H$_{2}$O adsorbed on TiN(111) with O occupying all sites of the next N layer (non-dissociative adsorption, θ = 1.08 nm⁻²) was studied in r²SCAN+rVV10 (remark: an idealized termination), where its E$_{def}$(surface) equals 0.51 eV, its distortion energy of the adsorbate, E$_{dist}$,ads equals 0.01 eV, its interaction energy of the deformed adsorbate and surface equals -0.80 eV, its E$_{c}$^nl contribution to E$_{ads}$ equals -0.11 eV, its ΔZPVE upon adsorption equals 0.10 eV and its highest harmonic wavenumber of the adsorbate equals 3837 1/cm. Within r²SCAN+rVV10, HfCl$_{4}$ on hydroxylated α-Al$_{2}$O$_{3}$ (0001) with 5.1 on-top OH and 5.1 bridging OH groups per nm² (non-dissociative adsorption, θ = 0.73 nm⁻²) (remark: a bond of the surface opens) is found to have an E$_{def}$(surface) of 0.84 eV, a distortion energy of the adsorbate, E$_{dist}$,ads of 1.23 eV, an interaction energy of the deformed adsorbate and surface of -4.14 eV, an E$_{c}$^nl contribution to E$_{ads}$ of -0.51 eV, a ΔZPVE upon adsorption of 0.02 eV and a highest harmonic wavenumber of the adsorbate of 351 1/cm. TiCl4 adsorbed on fluorinated bixbyite In2O3(111), with 10.1 F per nm² (coverage 0.56 per nm², intact) was studied in r²SCAN+rVV10 (remark: distant slab atoms move, so it may depend on the cell's size; one of several forms of this termination; at best metastable, as a reacted form is lower in r2SCAN+rVV10; a bond of the surface opens), where its E$_{def}$(surface) equals 2.31 eV, its distortion energy of the adsorbate, E$_{dist}$,ads equals 2.00 eV, its interaction energy of the deformed adsorbate and surface equals -6.26 eV, its E$_{c}$^nl contribution to E$_{ads}$ equals -0.55 eV, its ΔZPVE upon adsorption equals 0.04 eV and its highest harmonic wavenumber of the adsorbate equals 589 1/cm. atomic Cl adsorbed on fluorinated anatase TiO2(101), with 5.2 terminal F and 5.2 bridging F per nm² (adsorbate loading of 0.86 per nm²) was studied in r²SCAN+rVV10, where its E$_{def}$(surface) equals 0.01 eV, its interaction energy of the deformed adsorbate and surface equals -0.19 eV, its E$_{c}$^nl contribution to E$_{ads}$ equals -0.10 eV and its ΔZPVE upon adsorption equals 0.01 eV. Within r²SCAN+rVV10, SiMe3(NMe2) adsorbed on hydroxylated monoclinic HfO2(-111), with 2.3 terminal OH and 2.3 bridging OH per nm² (non-dissociative adsorption, θ = 0.76 nm⁻²) is found to have an E$_{def}$(surface) of 0.36 eV, a distortion energy of the adsorbate, E$_{dist}$,ads of 0.42 eV, an interaction energy of the deformed adsorbate and surface of -2.03 eV and an E$_{c}$^nl contribution to E$_{ads}$ of -0.62 eV. Within r²SCAN+rVV10, SiHCl3 adsorbed on dried amorphous SiO2, with strained, exposed Si and 1.4 free OH per nm² (coverage 0.69 per nm², intact) (remark: one small patch, and a learned potential made the glass; the surface is metastable, as it has a lower form; at best metastable, as a reacted form is lower in r2SCAN+rVV10) is found to have an E$_{def}$(surface) of 0.03 eV, a distortion energy of the adsorbate, E$_{dist}$,ads of 0.01 eV, an interaction energy of the deformed adsorbate and surface of -0.61 eV, an E$_{c}$^nl contribution to E$_{ads}$ of -0.39 eV, a ΔZPVE upon adsorption of 0.02 eV and a highest harmonic wavenumber of the adsorbate of 2341 1/cm. Pt(MeCp)Me3 adsorbed on Si0.5Ge0.5(100), with OH on each dimer's Si and H on its Ge, on alternate sides of the row (non-dissociative adsorption, θ = 0.82 nm⁻²) was studied in r²SCAN+rVV10 (remark: one random arrangement of the alloy), where its E$_{def}$(surface) equals 0.07 eV, its distortion energy of the adsorbate, E$_{dist}$,ads equals 0.03 eV, its interaction energy of the deformed adsorbate and surface equals -0.87 eV and its E$_{c}$^nl contribution to E$_{ads}$ equals -0.44 eV. BCl$_{3}$ adsorbed on Si(100)-(2×1) with one NH$_{2}$ and one H per dimer, all NH$_{2}$ on the same side of the row (non-dissociative adsorption, θ = 0.85 nm⁻²) was studied in r²SCAN+rVV10, where its E$_{def}$(surface) equals 0.46 eV, its distortion energy of the adsorbate, E$_{dist}$,ads equals 1.36 eV, its interaction energy of the deformed adsorbate and surface equals -3.31 eV, its E$_{c}$^nl contribution to E$_{ads}$ equals -0.37 eV, its ΔZPVE upon adsorption equals 0.03 eV and its highest harmonic wavenumber of the adsorbate equals 970 1/cm. Within r²SCAN+rVV10, CH2 adsorbed on Ru(0001), with a quarter layer of O in hcp hollows (2×2) (coverage 0.99 per nm², intact) is found to have an E$_{def}$(surface) of 0.22 eV, a distortion energy of the adsorbate, E$_{dist}$,ads of 0.64 eV, an interaction energy of the deformed adsorbate and surface of -5.13 eV, an E$_{c}$^nl contribution to E$_{ads}$ of -0.21 eV, a ΔZPVE upon adsorption of 0.14 eV and a highest harmonic wavenumber of the adsorbate of 3054 1/cm. EtNH2 adsorbed on bare Mo(110) (non-dissociative adsorption, θ = 0.89 nm⁻²) was studied in r²SCAN+rVV10, where its E$_{def}$(surface) equals 0.10 eV, its distortion energy of the adsorbate, E$_{dist}$,ads equals 0.02 eV, its interaction energy of the deformed adsorbate and surface equals -1.58 eV and its E$_{c}$^nl contribution to E$_{ads}$ equals -0.30 eV. NH$_{3}$ on AlN(0001) with 75% of top Al sites capped by OH and 25% by H$_{2}$O (non-dissociative adsorption, θ = 1.00 nm⁻²) was studied in r²SCAN+rVV10 (remark: the slab has an unscreened polarization field; the surface is metastable, as it has a lower form; at best metastable, as a reacted form is lower in r2SCAN+rVV10), where its E$_{def}$(surface) equals 0.21 eV, its distortion energy of the adsorbate, E$_{dist}$,ads equals 0.01 eV, its interaction energy of the deformed adsorbate and surface equals -0.70 eV, its E$_{c}$^nl contribution to E$_{ads}$ equals -0.11 eV, its ΔZPVE upon adsorption equals 0.09 eV and its highest harmonic wavenumber of the adsorbate equals 3604 1/cm. SiH3(NMe2) adsorbed on β-Si3N4(0001) with 6.0 NH2 and 6.0 NH per nm² (non-dissociative adsorption, θ = 0.67 nm⁻²) was studied in r²SCAN+rVV10, where its E$_{def}$(surface) equals 0.01 eV, its distortion energy of the adsorbate, E$_{dist}$,ads equals 0.00 eV, its interaction energy of the deformed adsorbate and surface equals -0.41 eV and its E$_{c}$^nl contribution to E$_{ads}$ equals -0.23 eV.